Calculated properties

transition-state theory on rev-vdW-DF2//r²SCAN+rVV10 (no better than guessing on published processes) predicts that the initial uptake of Si2Cl6 after the inhibitor (dimethylamino)trimethylsilane (100 Pa; a layer with a one-molecule gap in each cell wherever it stays) on 2×1 reconstruction of Si(100) saturated with one H per dimer atom, compared against amorphous SiO₂ carrying 4.1 OH per nm² (precursor gas at 10 Pa) (remark: this method missed its lab check on sticking probabilities; first steps on ideal surfaces, not a film's selectivity; one patch of a glass that a learned potential made; the limits are for a further step that takes 1 s or no time; the slab has a lower form; this approach missed its lab check on selectivity) has a lower limit on log10 of the uptake rate on H-terminated Si normalized to that on SiO₂ at 250 °C of -4.6 and an upper limit on the base-10 logarithm of the ratio of precursor uptake rates on hydrogen-passivated silicon versus SiO₂ at 250 °C of -1.5.